Calculated properties

glassy InGaZnO4, O atom (bonded to 1 In, 1 Ga and 1 Zn; 2.98 Å from the defect) at an O vacancy (charge 0; the missing O was bonded to 2 In, 1 Ga and 1 Zn; nearest metals Ga at 1.4 Å, In at 2.0 Å, Zn at 2.5 Å, In at 2.7 Å and Zn at 3.2 Å) | LAK on r2SCAN geometries (remark: such values missed their lab check; a learned potential made the glass) | quadrupole coupling C_Q of ¹⁷O: 5.13 MHz